Task: estimate the r2SCAN + spin-orbit coupling result for holes in Mg₃MoN₄ (space group Pmn2₁).
Answer: thermoelectric power (TEP) at 300 K with doping of 1e+18 per cubic centimetre 696 uV/K, thermoelectric power (TEP) at 300 K with doping of 1e+19 per cubic centimetre 498 uV/K, thermoelectric power (TEP) at 300 K with doping of 1e+20 per cubic centimetre 305 uV/K and thermoelectric power (TEP) at 300 K with doping of 1e+21 per cubic centimetre 142 uV/K

Q: What does r2SCAN + spin-orbit coupling give for free carriers (electrons) in CuBSeS (space group Cc)?
A: The thermoelectric power (TEP) at 600 K with doping of 1e+18 per cubic centimetre is -493 uV/K, the thermoelectric power (TEP) at 600 K with doping of 1e+19 per cubic centimetre is -299 uV/K, the thermoelectric power (TEP) at 600 K with doping of 1e+20 per cubic centimetre is -141 uV/K and the thermoelectric power (TEP) at 600 K with doping of 1e+21 per cubic centimetre is -75 uV/K.

Q: What does r2SCAN+rVV10 and r2SCAN give for CuAlP₂S₆ (space group R3)?
A: The k²_max (thickness-shear mode) is 0.8 %, the maximum effective transverse piezoelectric stress constant of a clamped thin film is 0.24 C m⁻² and the maximum piezoelectric energy-harvesting figure of merit (FOM) is 0.62 GPa.

Q: What does r²SCAN give for Ta₅Mo₄Mn (space group P4/mmm)?
A: The electron–phonon coupling constant λ is 0.22, the Σλ_ν/λ for the three lowest phonon branches (ν = 1–3) is 14 %, the T_c is 0.00 K, the anisotropic superconducting transition temperature is 0.00 K, the γ (with electron-phonon mass enhancement) is 14 mJ/(K² mol of formula units) and the electronic density of states N(E_F) for both spin directions is 0.47 per eV per atom.

Q: What does r²SCAN give for β-BaZrF₆ (remark: has imaginary modes)?
A: The max. phonon frequency is 595 cm^-1 and the highest longitudinal-optic mode frequency at the Brillouin zone centre is 594 cm^-1.

Q: What does r2SCAN+U+rVV10 and HSE06 give for RbFeCl4 (space group Pnma) (remark: has imaginary modes)?
A: The electronic dielectric constant is 2.74, the index of refraction is 1.66, the birefringence is 0.009, the R (below E_g) is 0.061, the electronic part of the polarisability (α_el) is 15.7 Å³ per formula unit and the max. polar LO freq. is 418 cm^-1.

Task: estimate the r²SCAN result for MgAlCrS₄ (space group Imma) (at a temperature of 600 K).
Answer: κ_L 6.9 W m⁻¹ K⁻¹, isotopically pure κ_ph 6.9 W m⁻¹ K⁻¹, polycrystalline lattice thermal conductivity (100 nm grain size) 4.5 W m⁻¹ K⁻¹, lattice thermal diffusivity α_L 3.2 mm²/s, volumetric heat capacity at constant volume 2.12 MJ/(m³ K) and anharmonic phonon linewidth as a percentage of phonon frequency (weighted by heat capacity) 1.9

Q: What does r²SCAN give for inverse spinel CuGa₂O₄ (space group Imma)?
A: The max. phonon frequency is 726 cm^-1, the first moment of the normalized phonon density of states is 368 cm^-1, the Debye temp. (from avg. phonon frequency) is 706 K, the width of the widest forbidden frequency range between phonon bands is 0 cm^-1, the phonon zero-point energy E_ZP is 68.5 meV atom⁻¹ and the isochoric specific heat capacity (298 K) is 0.495 J/(g K).

Q: What does r2SCAN+rVV10 and r2SCAN give for MgZnSn₂As₄ (space group I4̄)?
A: The strongest infrared line wavenumber is 294 cm^-1, the integrated intensity of the strongest infrared absorption band is 476 km/mol, the IR intensity summed over all modes is 1599 km/mol and the max. polar LO freq. is 319 cm^-1.

Q: What does HSE06 + spin-orbit coupling give for holes in cristobalite-type BPO4 (space group I-4)?
A: The (S²σ/τ)_max at T = 300 K is 38 ×10¹⁰ W/(m K² s), the (S²σ/τ)_max at T = 600 K is 39 ×10¹⁰ W/(m K² s) and the (S²σ/τ)_max at T = 900 K is 34 ×10¹⁰ W/(m K² s).

Task: estimate the r²SCAN result for Hf6NiSb2 (space group P-62m).
Answer: phonon energy at 50% accumulation of the 77 K electrical resistivity 11 meV

Task: estimate the r2SCAN + spin-orbit coupling result for free carriers (electrons) in Sr₆TeSe₃S₂ (space group C2/m).
Answer: thermoelectric power (TEP) at 600 K with doping of 1e+18 per cubic centimetre -582 uV/K, thermoelectric power (TEP) at 600 K with doping of 1e+19 per cubic centimetre -384 uV/K, thermoelectric power (TEP) at 600 K with doping of 1e+20 per cubic centimetre -196 uV/K and thermoelectric power (TEP) at 600 K with doping of 1e+21 per cubic centimetre -55 uV/K

Q: What does r²SCAN give for enstatite (MgSiO₃) (at a temperature of 600 K)?
A: The ω at 50% κ_ph accumulation (100 nm grains) is 104 cm^-1 and the ω at 90% κ_ph accumulation (100 nm grains) is 367 cm^-1.

Task: estimate the r²SCAN result for KNaGdNbO₅ (space group P4/nmm).
Answer: volume per atom 14.6 Å³ per atom

Task: estimate the HSE06 + spin-orbit coupling result for holes in layered LiRhO₂ (space group R3̄m).
Answer: (S²σ/τ)_max at T = 300 K 31 ×10¹⁰ W/(m K² s), (S²σ/τ)_max at T = 600 K 46 ×10¹⁰ W/(m K² s) and (S²σ/τ)_max at T = 900 K 48 ×10¹⁰ W/(m K² s)

Task: estimate the r²SCAN result for Au₂InGa₂ (space group P6₃/mmc).
Answer: max. phonon frequency 183 cm^-1, first moment of the normalized phonon density of states 110 cm^-1, Debye temp. (from avg. phonon frequency) 211 K, width of the widest forbidden frequency range between phonon bands 0 cm^-1, phonon zero-point energy E_ZP 20.5 meV atom⁻¹ and isochoric specific heat capacity (298 K) 0.187 J/(g K)